DFT results

r2SCAN+rVV10 predicts that originally adsorbate-free β-Si₃N₄(101̄0) following uptake of 13.6 Cl atoms nm⁻² (surface unit cell of 1.32 nm²) (remark: a rebuilt layer, which a real surface needn't reach) has a mean Bader charge before the modification (lifted surface Si bonded to 3 Cl of the added atoms) of 3.20 e, a mean Bader charge after the modification (lifted surface Si bonded to 3 Cl of the added atoms) of 3.08 e, a mean length of the intact back bonds to N before the modification (lifted surface Si bonded to 3 Cl of the added atoms) of 1.619 Å and a mean length of the intact back bonds to N after the modification (lifted surface Si bonded to 3 Cl of the added atoms) of 1.751 Å.
r2SCAN+rVV10 gives hydroxylated monoclinic HfO₂(1̄11) with 2.3 terminal and 2.3 bridging OH per nm², after adsorption of 3.1 HCl per nm² (surface unit cell of 1.31 nm²) (remark: a rebuilt layer, which a real surface needn't reach) a mean Bader charge before the modification (surface O bonded to 1 H of the added atoms) of -1.28 e, a mean Bader charge after the modification (surface O bonded to 1 H of the added atoms) of -1.28 e, a mean length of the intact back bonds to Hf before the modification (surface O bonded to 1 H of the added atoms) of 2.171 Å and a mean length of the intact back bonds to Hf after the modification (surface O bonded to 1 H of the added atoms) of 2.170 Å.
r2SCAN+rVV10 predicts that an AlN(101̄0) slab with 9.7 HBr per nm² adsorbed on its originally bare surface (surface unit cell of 0.93 nm²) (remark: a rebuilt layer, which a real surface needn't reach) has a mean Bader charge before the modification (lifted surface Al bonded to 4 Br of the added atoms) of 2.43 e and a mean Bader charge after the modification (lifted surface Al bonded to 4 Br of the added atoms) of 2.37 e.
r2SCAN+rVV10 gives α-cristobalite SiO2(101) with 4.9 single silanols per nm², after replacing 4.9 OH per nm² by F (1.63 nm² cell) a mean Bader charge before the modification (surface Si bonded to 1 F of the added atoms) of 3.35 e, a mean Bader charge after the modification (surface Si bonded to 1 F of the added atoms) of 3.37 e, a mean length of the intact back bonds to O before the modification (surface Si bonded to 1 F of the added atoms) of 1.618 Å and a mean length of the intact back bonds to O after the modification (surface Si bonded to 1 F of the added atoms) of 1.610 Å.
r2SCAN+rVV10 predicts that the clean (110) surface of rutile-phase TiO₂ following HBr adsorption to a coverage of 5.2 molecules/nm² (surface unit cell of 1.15 nm²) (remark: sensitive to the slab's thickness) has a mean Bader charge before the modification (surface Ti bonded to 1 Br of the added atoms) of 2.33 e, a mean Bader charge after the modification (surface Ti bonded to 1 Br of the added atoms) of 2.29 e, a mean length of the intact back bonds to O before the modification (surface Ti bonded to 1 Br of the added atoms) of 1.911 Å and a mean length of the intact back bonds to O after the modification (surface Ti bonded to 1 Br of the added atoms) of 1.946 Å.
r2SCAN+rVV10 predicts that a rearranged form of amorphous InGaZnO4 with OH, after replacing 1.7 OH per nm² by Br (1.16 nm² cell) (remark: one patch of a glass that a learned potential made) has a mean Bader charge before the modification (surface Ga bonded to 1 Br of the added atoms) of 1.96 e, a mean Bader charge after the modification (surface Ga bonded to 1 Br of the added atoms) of 1.81 e, a mean length of the intact back bonds to O before the modification (surface Ga bonded to 1 Br of the added atoms) of 1.857 Å and a mean length of the intact back bonds to O after the modification (surface Ga bonded to 1 Br of the added atoms) of 1.853 Å.